Zn+Ta co-substituted rocksalt GaN (cation-site fractions: 33.3% Zn, 16.7% Ta), fully relaxed, single Ga<sub>24</sub>Zn<sub>16</sub>Ta<sub>8</sub>N<sub>48</sub> SQS by HSE06 on r2SCAN+rVV10 geometries (remark: the same calculation in r2SCAN+rVV10 missed its lab check) → relative energy with respect to the wurtzite phase 505.4 meV per formula unit
an isolated pair of neutral Mg and Te atoms, lowest electronic state found, classical scattering by the repulsive part of the potential, by centre-of-mass energy by scalar-relativistic PBE0 (remark: not checked against measurements; the basis may hold a barely bound electron too tightly) → diffusion cross section at 3000 eV 0.544 Å²
gas-phase reaction AuMe3(PMe3) + HF → AuMe2F(PMe3) + CH4 by CCSD(T)//PBE0-D3(BJ) (remark: not checked against measurements; the barrier from the reactants' complex may be much higher) → one-step enthalpic barrier at 298 K, measured from the isolated reactants 72.4 kJ mol⁻¹
nitrogen substituting for oxygen in amorphous indium zinc oxide with In:Zn = 5:1, at the oxygen site whose three bonds to indium measured 2.06, 2.13 and 2.24 Å before defect formation by r²SCAN (remark: a learned potential made the glass; not checked against measurements, and a related check on crystals missed; the RPA puts such levels lower in energy; one site in one model; includes a lasting rearrangement of the glass; in a larger cell the conduction band may take its electrons) → (+/−) level's depth below the conduction band minimum -0.32 eV
a-InGaZnO (In:Ga:Zn = 4:2:3), O atom (bonded to 1 In, 1 Ga and 2 Zn; to 1 In, 1 Ga and 1 Zn without the defect; 2.80 Å from the defect) at an O vacancy holding two H (charge 0; as two H on metals; the missing O was bonded to 2 In and 2 Ga; nearest metals Ga at 1.7 Å, Ga at 2.2 Å, In at 2.4 Å, In at 2.4 Å and Zn at 3.6 Å) by HSE06 on r2SCAN geometries (remark: such values missed their lab check; a learned potential made the glass) → ¹⁷O C_Q 3.69 MHz
pristine Mo(110), inhibitor layer of pentanenitrile (bound by BuCN → C5H8N* + ½ H2), in-plane cell area 1.54 nm² by r2SCAN+rVV10 (remark: this method missed its lab check on layers' densities and losses) → differential adsorption reaction energy per molecule, 0 → 0.7 molecules/nm² (negative = exothermic) -3.58 eV, differential adsorption reaction energy per molecule, 0.7 → 1.3 molecules/nm² (negative = exothermic) -3.59 eV, differential adsorption reaction energy per molecule, 1.3 → 2 molecules/nm² (negative = exothermic) -3.09 eV, differential adsorption reaction energy per molecule, 2 → 2.6 molecules/nm² (negative = exothermic) -2.11 eV, differential adsorption reaction energy per molecule, 2.6 → 3.3 molecules/nm² (negative = exothermic) -0.37 eV
a 5-layer stack of WSe2 in AbA BcB CbC AcA CbC stacking, sites lettered from the bottom, anions in capitals by HSE06 on r2SCAN+rVV10 geometries (remark: not checked against measurements) → calculated band gap 1.63 eV
pristine W(110), inhibitor layer of benzenethiol (bound by PhSH → C6H5* + S* + ½ H2), in-plane cell area 1.48 nm² by r2SCAN+rVV10 (remark: this method missed its lab check on layers' densities and losses; the first product reacted further; this form may be reached only by further steps) → saturation coverage θ<sub>sat</sub> (filled until no sites remain or further molecules gain over 2.0 eV less than the first) 2.0 molecules per nm²
gaseous SnCl2(OtBu)⁺, singlet, cation of: (tert-butoxo)dichlorotin by ωB97X-D3(BJ) (remark: the ion is at best metastable) → Sn(center)–Cl(ligand) distance 2.231 angstrom, Sn-O internuclear distance 1.875 angstrom, angle between two Sn–Cl bonds 116 deg, smallest Cl–Sn–O bond angle 115 deg, maximum bond angle θ(Cl-Sn-O) 129 deg
OH-terminated amorphous SiO<sub>2</sub> (4.1 OH nm⁻²), surface O atom (bonded to Si, and to N of the adsorbate; 0.4 Å below the adsorbate-free surface's top heavy atom) beside reacted NH (turned into NH2 (with H from the slab, on O)), coverage = 0.69/nm2 by HSE06 ΔSCF on r2SCAN+rVV10 geometries (remark: its lab check passed, but had no case like this; one small patch, and a learned potential made the glass; the surface is metastable, as it has a lower form; other products may be lower) → O 1s core-level binding energy (CLBE, from the surface's pre-adsorption vacuum level, aligned to one measured peak) 538.97 eV, O 1s chemical shift referenced to the substrate's own O 1s line 0.80 eV
the reaction N(CH3)2* → CH3NCH2* + H* on Al/Rh-terminated RhAl(110) by harmonic transition-state theory on rev-vdW-DF2 (remark: this method missed its lab check on barriers) → log₁₀ of the forward rate constant k<sub>f</sub> (s⁻¹) at 200 °C 7.7, log₁₀ of the forward rate constant k<sub>f</sub> (s⁻¹) at 300 °C 8.6, log₁₀ of the forward rate constant k<sub>f</sub> (s⁻¹) at 400 °C 9.3, log10 of the site-normalized backward rate constant in s⁻¹ at unit coverages, 300 °C 7.1
a Ge dangling bond (backed by two Ge and one O) with added F near the interface of SiO2 on Ge(001), 0.6 Å into the Ge from interface 1 by HISS (remark: one site in one model; shallow levels aren't counted; a lower structure may be missing) → charge state stable for all Fermi levels in the Ge band gap 0.00 e
amorphous In-Ga-Zn oxide (In:Ga:Zn = 3:2:1), Ga atom (neighbours O at 1.85, 1.86 and 1.86 Å; nearest metal In at 2.89 Å; 1.96 Å from the defect) with the most spin in its sphere at an O vacancy holding one H (charge 0; as H on metal; the missing O was bonded to 1 In, 2 Ga and 1 Zn; nearest metals In at 1.8 Å, Ga at 2.0 Å, Zn at 2.2 Å, Ga at 2.5 Å and Ga at 3.5 Å) by r²SCAN (remark: not checked against measurements; a learned potential made the glass; it may ionize in a larger cell; this method's Ga and In couplings were 30 to 70% too small in two measured radicals; the isotropic part lacks core polarization; this form is never the stable one in HSE06) → isotropic hyperfine parameter for ⁶⁹Ga 1207 MHz, ⁶⁹Ga hyperfine tensor eigenvalue closest to zero 1157 MHz, principal value of A(⁶⁹Ga) with the second-largest magnitude 1159 MHz, ⁶⁹Ga hyperfine principal value (largest in magnitude) 1305 MHz
the aqueous cleavage of the Si-N bond of Si(NH2)3-NH2 (a cluster model of silicon nitride) by HF2⁻, 3 further explicit waters, etchant at 1 mol/L, an alternative to the lowest path found, associative path by ωB97M-V/C-PCM//B3LYP-D4 (remark: this method missed its lab check; ωB97M-V's Si-N barriers are far below those from measured etch rates) → Gibbs free energy barrier at 25 °C (largest rise from the reactants or any preceding minimum) 58.5 kJ mol⁻¹
a-Ga-Zn-O (cation ratio Ga:Zn = 1:1), O atom (bonded to 1 Ga and 3 Zn at 1.90 to 2.24 Å), pristine structure from quench run 2 by r2SCAN with semicore states (remark: such values missed their lab check; a learned potential made the glass) → ¹⁷O C_Q 3.34 MHz
wurtzite AlN with 33.3% Lu on the cation sublattice, Al<sub>32</sub>Lu<sub>16</sub>N<sub>48</sub> SQS (one configuration), (0001) film strained biaxially by 0%, homogeneous +P to -P or reverse switching through the layered hexagonal structure by r²SCAN (remark: not checked against measurements) → ferroelectric switching barrier 324.0 meV per formula unit, E<sub>reversed</sub> − E<sub>initial</sub> (dopants fixed in place) 2.0 meV per formula unit, spontaneous polarisation along c, taken as half the switched charge 109.4 μC/cm2
the gas-phase reaction ZnMe(OMe) → ZnHMe + HCHO by PBE0-D3(BJ) → absolute wavenumber of the transition state's imaginary normal mode 396 1/cm, R<sub>TS</sub>(C-H) for bond breaking 1.739 angstrom, R<sub>TS</sub>(Zn-O) for bond breaking 2.127 angstrom, length of the incipient Zn-H bond at the first-order saddle point 1.622 angstrom
gas-phase reaction ZrCp2Me2 → ZrCp2Me + Me by a collision-limit estimate on ωB97M-V//PBE0-D3(BJ) (remark: not checked against measurements) → upper-limit estimate of log10(k<sub>∞</sub> / s⁻¹) at T = 200 °C -9.7, upper-limit estimate of log10(k<sub>∞</sub> / s⁻¹) at T = 300 °C -4.8, upper-limit estimate of log10(k<sub>∞</sub> / s⁻¹) at T = 400 °C -1.3
first intermediate in the aqueous cleavage of the Ge-O bond of Ge(OH)3-OSi(OH)3 (a cluster model of SiGe's oxide) by HF, 3 further explicit waters, etchant at 1 mol/L, associative path; at this point: adduct by ωB97M-V/SMD//B3LYP-D4 → Ge-O WBO (bond to leaving group) 0.65, intrinsic atomic orbital partial charge on the central germanium atom 1.77 e, IAO atomic charge on the departing O atom -0.99 e, Wiberg bond index (WBI) for the new Ge-F bond 0.47
LuCoGa<sub>5</sub> intermetallic (#123), structure optimized with r2SCAN by LAK → ballistic-limit conductance per cross-sectional area, current crossing the (001) plane 0.301 ×10¹⁵ S/m², ballistic-limit conductance per cross-sectional area, current crossing the (100) plane 0.474 ×10¹⁵ S/m², ballistic-limit conductance per cross-sectional area, current crossing the (110) plane 0.508 ×10¹⁵ S/m², ballistic-limit conductance per cross-sectional area, current crossing the (101) plane 0.445 ×10¹⁵ S/m², ballistic-limit conductance per cross-sectional area, current crossing the (111) plane 0.480 ×10¹⁵ S/m²
F⁻-assisted hydrolysis of the Si–Ge bond in Si(GeH<sub>3</sub>)(OH)<sub>2</sub>-GeH<sub>3</sub> (SiGe cluster model) in aqueous solution, extra explicit waters: 3, etchant: 1 M, mechanism: associative, path: alternative to the lowest found by r2SCAN-D4/SMD//B3LYP-D4 (remark: this method missed its lab check; ωB97M-V's barriers for Ge and SiGe are far above those from measured etch rates) → Gibbs free energy barrier at 25 °C (largest rise from the reactants or any preceding minimum) 53.4 kJ mol⁻¹
Se-doped InGaZnO<sub>4</sub> (R3m, 2.78% of O sites substituted, 1.4×10²¹ cm⁻³), crystal with Ga and Zn in separate layers, periodic array of neutral dopants, site beside 1 Ga and 3 Zn, at the undoped r2SCAN lattice, site symmetry m, no spin-orbit coupling by r²SCAN (remark: not checked against measurements; another form is close in energy, and other methods may prefer it) → number of free carriers per dopant atom in the host bands 0.00
gas-phase reaction Si(NMe2)(OMe)3 → SiH(OMe)3 + MeN=CH2 by ωB97M-V//PBE0-D3(BJ) (remark: not checked against measurements; a structure keeps a stray imaginary mode) → single-step barrier height in enthalpy at 298 K 329.7 kJ mol⁻¹, Gibbs free energy of activation at 298 K and 1 bar (one step) 334 kJ mol⁻¹, Gibbs free energy of activation at 500 K and 1 bar (one step) 337 kJ mol⁻¹, Gibbs free energy of activation at 700 K and 1 bar (one step) 339 kJ mol⁻¹
Si<sub>44</sub>O<sub>66</sub> model of amorphous SiOₓ with x = 1.5, reaction Si-O + HF → Si-F + H-O of one molecule with one Si-O bond, one representative site, d(Si–O) = 1.64 Å, ∠Si–O–Si = 124°, attacked Si bound to 4 O, leaving O to 2 Si by r2SCAN+rVV10 (remark: this method missed its lab check on reaction energies; the glass is a bond-switching model) → overall reaction energy from the free gas molecule and guest-free glass to the product (negative if downhill) 0.22 eV
initially bare Ni(100), after adsorbing 25.0 H per nm², 0.96 nm² cell by r2SCAN+rVV10 (remark: a rebuilt layer, which a real surface needn't reach; its electronic state is in doubt) → q_Ni from Bader analysis before modification, averaged over surface Ni that will bond to 3 added H 0.00 e, q_Ni from Bader analysis, averaged over surface Ni with 3 bonded added H, after modification 0.15 e, avg. Ni-Ni back bond length, surface before modification, intact bonds, surface Ni with 3 added H 2.436 angstrom, mean bond distance from surface Ni carrying 3 added H to its back-bonded Ni neighbours, intact bonds, after modification 2.507 angstrom
supported Ru_4 cluster on NH<sub>2</sub>- and NH-covered β-Si<sub>3</sub>N<sub>4</sub>(10-10) (4.5 and 4.5 per nm², respectively), lowest-energy structure found, unreacted with the surface by GGA-PBEsol (remark: the same calculation in r2SCAN+rVV10 missed its lab check; may include a change of the surface itself; rests on an intact structure that is metastable against reacting with the surface) → binding energy per atom relative to isolated adatoms (positive = bound) 1.68 eV, dissociation energy for loss of one atom as an isolated adatom 3.51 eV
alpha-Al2O3 (R-3c), Se on O's site, charge 0, atom: O with 4 Al at 1.82 to 2.13 Å, 2.7 Å from the defect by r²SCAN → ground-state Bader charge of O -1.67 e, defect-induced change in the Bader charge on oxygen 0.00 e
anatase TiO<sub>2</sub> supercell of 8 formula units with 1 Al substituting for Ti and 1 Cl for O, lowest-energy configuration found, zero stress, space group P1 by GGA-PBEsol (remark: not checked against measurements) → frequency of the lowest optical mode at Γ in the 24-atom cell without LO-TO splitting 72 1/cm, highest optical phonon frequency at q = 0 (24-atom cell, no non-analytical correction) 863 1/cm
gas-phase dissociative electron attachment e⁻ + ZnCl(hfac) → Zn(hfac)⁻ + Cl, hfac: hexafluoroacetylacetonato by PBE0-D3(BJ)//ωB97X-D3(BJ) (remark: not checked against measurements) → thermodynamic threshold (T = 0 K) 2.06 eV
gas-phase dissociative electron attachment e⁻ + TiCl4(NMe3) → TiCl3(NMe3)⁻ + Cl by r2SCAN-D4//ωB97X-D3(BJ) (remark: not checked against measurements) → thermodynamic threshold (T = 0 K) 2.20 eV
LaPd intermetallic (#63) by r2SCAN with spin–orbit coupling + Boltzmann transport (remark: the same calculation in r2SCAN missed its lab check) → ρ<sub>a</sub>(673 K), phonon-limited 56.5 μΩ-cm, phonon-limited electrical resistivity along b at 673 K 72.5 μΩ-cm, electrical resistivity due to phonon scattering at 673 K, current along c 41.4 μΩ-cm, average electrical resistivity over crystal directions at 673 K, phonon scattering only 53.9 μΩ-cm
gas-phase reaction SiMe4 + H2O → SiMe3(OH) + CH4 by PBE0-D3(BJ) → absolute wavenumber of the transition state's imaginary normal mode 1250 1/cm, R<sub>TS</sub>(O-H) for bond breaking 1.225 angstrom, R<sub>TS</sub>(Si-C) for bond breaking 2.266 angstrom, length of the incipient C-H bond at the first-order saddle point 1.357 angstrom, length of the incipient Si-O bond at the first-order saddle point 1.964 angstrom